r2SCAN predicts that Na3AlO3 [P21/c] has an avg. Bader charge (Na) of 0.86 e, an avg. Bader charge (Al) of 2.52 e and an avg. Bader charge (O) of -1.70 e.
r²SCAN shifted to the HSE06 gap predicts that K2LiNbO4 [C2/m] has a direct absorption edge (α = 1 μm⁻¹) of 6.43 eV, a calculated absorption onset relative to the band gap of 0.63 eV, a direct absorption edge (α = 10 μm⁻¹) of 6.88 eV, an α at 589 nm (direct transitions only) of 0.00 per μm and a photovoltaic efficiency limit of a 0.5 μm film from direct optical transitions of 0.0 %.
r2SCAN predicts that CmSF [P4/nmm] has an ab-plane effective electron mass of 0.38 m₀ and an electron m* (∥ c) of 1.1 m₀.
r²SCAN+U+rVV10 predicts that rubidium cobalt rhodium chloride (RbCo₂RhCl₈) [R3̄] has a heat of formation of -1.1 eV per atom.
r2SCAN gives potassium sodium oxide (K₅NaO₃) [C2/m] an electron DOS mass m_de of 0.42 m₀, a CB effective density of states at 300 K of 6.9e+18 cm⁻³, a spacing of the two lowest CBs of 1.91 eV, a hole eff. mass of 8.0 m₀, a hole density-of-states effective mass of 15 m₀ and a N_v at 300 K of 1.4e+21 cm⁻³.
r²SCAN+rVV10 gives K3YU2Te6 [C2/m] a magnetic moment of 0.5 μB/atom.
r²SCAN+U gives francium plutonium fluoride (FrPuF₆) [R3̄] an average volume per atom of 20 Å³/atom.
HSE06 predicts that zinc cobalt oxide (Zn₂CoO₄) [P4₁22] has a max abs(m) in Co atomic spheres of 1.02 μB.
HSE06 gives Fe₄B₆O₁₂S [Cm] a calculated smallest valence-to-conduction band separation at the same k-point of 3.55 eV.
r2SCAN predicts that strontium copper phosphide (Sr₂CuP₂) [C2/m] has a Cu 3d orbital occupancy per atom of 9.8, a Cu 3d-band center vs. E_F (occupied states) of -3.76 eV, a P 3p orbital occupancy per atom of 4.6 and a P 3p-band center vs. E_F (occupied states) of -3.06 eV.
r²SCAN+U predicts that AgCo(SO₄)₂ [P1̄] has an O 2p orbital occupancy per atom of 4.9 and a normalized first moment of the occupied O 2p projected density of states about the VBM of -3.51 eV.
r²SCAN+rVV10 predicts that C7H4Cu2N6 [P212121] has an energy above the convex hull of 278 meV atom⁻¹, a cohesive energy of 5.13 eV per atom and a density of 2.47 g cm⁻³.
r2SCAN predicts that intermetallic Mg₆PtIn₂ [P6̄2m] has an imaginary part of the interband dielectric function at 3 eV of 8.6 and an imaginary part of the interband dielectric function at 5 eV of 2.6.
r²SCAN+rVV10 gives LaSb₃Te₆ [P2₁/m] a hole density-of-states effective mass of 0.93 m₀, a N_v at 300 K of 2.3e+19 cm⁻³ and an E(VB) − E(VB−1) of 0.11 eV.
r²SCAN+rVV10 gives Cs₂MnPo₂ [Ibam] an average volume per atom of 46 Å³/atom.
r2SCAN gives zinc diselenite [Pbcn] a modulus of rigidity of 31.0 GPa, an E of 80.9 GPa, a Poisson ratio of 0.31, a density of 4.69 g cm⁻³, a bulk modulus of elasticity of 68.9 GPa and a Ranganathan–Ostoja-Starzewski anisotropy index of 0.35.
HSE06 gives intermetallic Cs₃Na₃Bi₂ [P3m1] a calculated E_g of 0.3 eV.
r2SCAN predicts that lithium strontium plutonium nitride (LiSrPu₂N₄) [Cmcm] has a Pu 6d orbital occupancy per atom of 1.8, a Pu 6d-band center vs. E_F (occupied states) of -3.25 eV, a Pu 5f orbital occupancy per atom of 4.9, a Pu 5f-band center vs. E_F (occupied states) of -1.73 eV, a N 2p orbital occupancy per atom of 4.0 and a N 2p-band center vs. E_F (occupied states) of -2.75 eV.
r2SCAN predicts that intermetallic NbNiCuIn [F4̄3m] has an In 5s orbital occupancy per atom of 1.1, an In 5s-band center vs. E_F (occupied states) of -7.43 eV, an In 5p orbital occupancy per atom of 2.7 and an In 5p-band center vs. E_F (occupied states) of -3.83 eV.
r²SCAN+rVV10 gives C₁₆H₁₆N₆ [P2₁/c] a m_e*[010] of 1.1 m₀ and an electron m* (∥ c) of 6.8 m₀.
r2SCAN gives intermetallic Pt₂NiGa [P4/mmm] a first-neighbor distance r(Pt–Ga) of 2.66 angstrom and a first-neighbor distance r(Pt–Ni) of 2.66 angstrom.
r²SCAN+U gives calcium chromium fluoride (CaCrF₆) [R3̄] a compression modulus of 12 GPa.
r2SCAN gives barium silver americium sulfide (Ba₂Ag₅AmS₆) [C2/m] a resistivity × MFP, worst axis of 617 ×10⁻¹⁶ Ω m² and a current spin polarization of 100 %.
r²SCAN+U+rVV10 predicts that C₁₀H₂₈Co₂N₂O₁₈ [P1̄] has a first-neighbor distance r(H–O) of 0.97 angstrom, a first-neighbor distance r(H–C) of 1.09 angstrom, a first-neighbor distance r(C–O) of 1.25 angstrom, a first-neighbor distance r(N–O) of 1.40 angstrom and a first-neighbor distance r(Co–O) of 2.05 angstrom.